AgZnAsO$_4$ (I-4, no. 82), (001) in-plane biaxial strain of +1.5% by DFT-r2SCAN => wavenumber of the lowest-lying optical phonon at the Brillouin zone centre (negative if imaginary) 56.50 cm⁻¹, relative permittivity ε$_r$ (electronic contribution, averaged over directions) 3.470, mean long-wavelength refractive index 1.863, optical birefringence (extraordinary minus ordinary) -0.062